Simulation summary

defective α-AlF3(01-12) surface with one AlF3 added as an ad-unit, reaction Al(CH3CN)* + CH3CN(g) → Al(CH3CN)2* at the added Al atom (originally bonded to 5 F), 1.92 nm² slab cell by ωB97M-V//r²SCAN+rVV10 (remark: not checked against measurements; a state may be metastable) → reaction energy for uptake of the ligand -1.64 eV